Q: What does r²SCAN give for tetragonal scheelite BVO?
A: The modulus of rigidity is 47 GPa and the Young's modulus of elasticity is 126 GPa.

Q: What does r2SCAN, for the best-conducting or the mean polarisation give for Mn₂Ni₅Ge (P4/mmm, #123)?
A: The lowest plasmon energy for the most conductive or the average polarisation is 14.91 eV.